We ran transition-state theory on ωB97M-V//r2SCAN+rVV10 on HfCl4 adsorbed on a full inhibitor layer of aniline (bound by aniline + NH2* → C6H6N* + NH3; 3.8 per nm²), less one molecule per cell, on aminated monoclinic HfO2(001), with 3.8 bridging NH2 and 3.8 bridging OH per nm² (1.06 nm² cell) (remark: not checked against measurements; the slab has a lower form; with estimated vibrations) and found that its Arrhenius activation energy of molecular desorption (250 °C) is 2.38 eV, its log10 of the rate constant of molecular desorption in s⁻¹ (150 °C) is -10.0, its log10 of the rate constant of molecular desorption in s⁻¹ (250 °C) is -4.6 and its log10 of the rate constant of molecular desorption in s⁻¹ (350 °C) is -0.9. We ran rev-vdW-DF2//r2SCAN+rVV10 on the reaction [C2H5S]* + Ru(EtCp)2 → EtCp* + [C2H5S]Ru(EtCp) (Ru(EtCp)2 = bis(ethylcyclopentadienyl)ruthenium) at a full inhibitor layer of ethanethiol (bound by EtSH → C2H5S* + ½ H2; 5.0 per nm²) on bare TiN(100) (1.78 nm² cell) (remark: not checked against measurements; other bonds change too) and found that its reaction energy (from the separated reactants to the separated products) is 3.62 eV.